When an O atom (neighbours Ga at 1.86 Å (which has 4 O), Ga at 1.88 Å (5 O), In at 2.22 Å (6 O)) in InGaZnO4 quenched into the amorphous state at 270 K ps⁻¹ (defect-free, quenched sample 7, 1 eV broadening, energy scale calibrated to ZnO's measured peak) is calculated with r2SCAN with half a core hole (remark: such values missed their lab check; a learned potential made the glass), the onset of the O K-edge absorption (where the cross-section reaches 0.25 Mb) is 532.57 eV, the centroid of the O K-edge absorption (over 528 to 548 eV) is 538.85 eV, the peak energy of the O K-edge absorption (1st of 3 peaks) is 534.9 eV, the peak energy of the O K-edge absorption (2nd of 3 peaks) is 540.4 eV and the peak energy of the O K-edge absorption (3rd of 3 peaks) is 545.8 eV. We ran LAK with a full core hole on r2SCAN geometries on an O atom (of a hydroxyl; neighbours Ga at 1.87 Å (which has 5 O), In at 2.19 Å (5 O); H at 0.978 Å; 0.98 Å from the defect) at interstitial H (charge +1; as a hydroxyl; nearest metals Ga at 2.4 Å, Ga at 2.5 Å, In at 2.7 Å, Ga at 2.8 Å and Ga at 3.0 Å) in In-Ga-O in the amorphous phase (In:Ga at. ratio 1:5) (1 eV broadening, energy scale calibrated to ZnO's measured peak) (remark: such values missed their lab check; a learned potential made the glass) and found that its onset of the O K-edge absorption (where the cross-section reaches 0.25 Mb) is 534.10 eV, its centroid of the O K-edge absorption (over 528 to 548 eV) is 539.34 eV, its peak energy of the O K-edge absorption (1st of 2 peaks) is 536.5 eV and its peak energy of the O K-edge absorption (2nd of 2 peaks) is 539.5 eV. When an O atom (neighbours In at 2.06 Å (which has 6 O), In at 2.06 Å (7 O), In at 2.08 Å (6 O)) in In-Ga-O in the amorphous phase (In:Ga at. ratio 2:1) (defect-free, quenched sample 7, 1 eV broadening, energy scale calibrated to ZnO's measured peak) is calculated with r2SCAN with a full core hole (remark: such values missed their lab check; a learned potential made the glass), the onset of the O K-edge absorption (where the cross-section reaches 0.25 Mb) is 531.39 eV, the centroid of the O K-edge absorption (over 528 to 548 eV) is 538.46 eV, the peak energy of the O K-edge absorption (1st of 4 peaks) is 532.9 eV, the peak energy of the O K-edge absorption (2nd of 4 peaks) is 535.2 eV, the peak energy of the O K-edge absorption (3rd of 4 peaks) is 538.8 eV and the peak energy of the O K-edge absorption (4th of 4 peaks) is 546.9 eV. When an O atom (neighbours Ga at 1.82 Å (which has 4 O), Zn at 2.00 Å (4 O), In at 2.12 Å (6 O)) in amorphous mixed oxide of indium, gallium and zinc in the atomic proportions 1:4:1 (defect-free, quenched sample 6, 1 eV broadening, energy scale calibrated to ZnO's measured peak) is calculated with r2SCAN with half a core hole (remark: such values missed their lab check; a learned potential made the glass), the onset of the O K-edge absorption (where the cross-section reaches 0.25 Mb) is 531.46 eV, the centroid of the O K-edge absorption (over 528 to 548 eV) is 538.89 eV, the peak energy of the O K-edge absorption (1st of 5 peaks) is 534.4 eV, the peak energy of the O K-edge absorption (2nd of 5 peaks) is 538.1 eV, the peak energy of the O K-edge absorption (3rd of 5 peaks) is 540.2 eV and the peak energy of the O K-edge absorption (4th of 5 peaks) is 542.7 eV. We ran LAK with a full core hole on r2SCAN geometries on an O atom (neighbours Ga at 1.87 Å (which has 4 O), Ga at 1.91 Å (4 O), Ga at 1.93 Å (4 O); 1.81 Å from the defect) at an O vacancy (charge +2; the missing O was bonded to 2 Ga and 2 Zn; nearest metals Ga at 2.2 Å, Ga at 2.4 Å, Zn at 2.5 Å, Zn at 2.7 Å and Ga at 3.0 Å) in Ga-Zn-O in the amorphous phase (Ga:Zn at. ratio 5:1) (1 eV broadening, energy scale calibrated to ZnO's measured peak) (remark: such values missed their lab check; a learned potential made the glass; includes a lasting rearrangement of the glass) and found that its onset of the O K-edge absorption (where the cross-section reaches 0.25 Mb) is 533.20 eV, its centroid of the O K-edge absorption (over 528 to 548 eV) is 538.42 eV, its peak energy of the O K-edge absorption (1st of 2 peaks) is 534.3 eV and its peak energy of the O K-edge absorption (2nd of 2 peaks) is 537.8 eV.